{"formula": "Zn5Al18O32", "sg": "R3m", "xc": "HSE06 hybrid DFT", "calculated direct gap Eg^dir [eV]": 5.99, "theoretical density [g/cm^3]": 4.22, "energy above the convex hull of competing phases [meV atom⁻¹]": 46}